crystal; case; functional; remark; reaction threshold energy from thermochemistry at 0 K [eV]
free-electron attachment to gas-phase Cu(NH2) producing the atomic copper anion and neutral NH2; -; CCSD(T)//ωB97X-D3(BJ); not checked against measurements; 1.42
appearance of H⁺ from gaseous TeH(SH) under electron impact (co-products: Te(SH) + 2 e⁻); -; PBE0-D3(BJ)//ωB97X-D3(BJ); not checked against measurements; 16.12
the gas-phase dissociative ionization e⁻ + BCl2(OEt) → BCl2⁺ + OEt + 2 e⁻; -; PBE0-D3(BJ)//ωB97X-D3(BJ); "not checked against measurements; a structure keeps a stray imaginary mode"; 13.01
gas-phase dissociative ionization e⁻ + RuEt(CO)2 → Ru(CO)2 + C2H5⁺ + 2 e⁻; -; PBE0-D3(BJ)//ωB97X-D3(BJ); not checked against measurements; 10.71
gas-phase dissociative ionization e⁻ + Ti(NHMe)(OMe)3 → Ti(NHMe)(OMe)2 + OCH3⁺ (rearranged) + 2 e⁻; -; B2GP-PLYP-D3(BJ)//ωB97X-D3(BJ); not checked against measurements; 11.40
reaction CH3CF=CH2(g) + e⁻ → CH3CFCH(g) + H⁻(g); parent molecule: 2-fluoropropene; r²SCAN-D4//ωB97X-D3(BJ); not checked against measurements; 4.01
electron-induced dipolar dissociation of gaseous WH2F2 into H⁻ and WHF2⁺; -; ωB97M-V//ωB97X-D3(BJ); "not checked against measurements; a ground state's spin is unsure"; 10.46
electron-induced dipolar dissociation of gaseous CFBr2 into Br⁻ and CFBr⁺; -; r²SCAN-D4//ωB97X-D3(BJ); not checked against measurements; 8.46
electron-attachment-induced SiH3 loss from gas-phase Co(SiH3)(CO) giving Co(CO)⁻; -; PBE0-D3(BJ)//ωB97X-D3(BJ); not checked against measurements; 1.93
appearance of Cl⁺ from gaseous AlH2Cl under electron impact (co-products: AlH2 + 2 e⁻); -; r²SCAN-D4//ωB97X-D3(BJ); not checked against measurements; 18.08
gas-phase dissociative ionization e⁻ + WF5(OiPr) → WF4(OiPr) + F⁺ + 2 e⁻; -; r²SCAN-D4//ωB97X-D3(BJ); not checked against measurements; 22.85
reaction Fe(CO)4(NH3)(g) + e⁻ → Fe(CO)3(NH3)⁺(g) + CO(g) + 2e⁻; -; PBE0-D3(BJ)//ωB97X-D3(BJ); "not checked against measurements; the double hybrid and the other functionals disagree; a ground state's spin is unsure"; 7.59
dissociative electron capture by TeS yielding Te⁻ + S in the gas phase; -; B2GP-PLYP-D3(BJ)//ωB97X-D3(BJ); not checked against measurements; 1.39
gas-phase dissociative ionization e⁻ + GaMe2(OPh) → GaMe(OPh) + CH3⁺ + 2 e⁻; -; B2GP-PLYP-D3(BJ)//ωB97X-D3(BJ); not checked against measurements; 12.95
the gas-phase dissociative ionization e⁻ + TaO2Br → TaO2⁺ + Br + 2 e⁻; -; ωB97M-V//ωB97X-D3(BJ); not checked against measurements; 12.53
EI fragmentation HF + e⁻ → H⁺ + F + 2e⁻ in the gas phase; -; B2GP-PLYP-D3(BJ)//ωB97X-D3(BJ); not checked against measurements; 19.26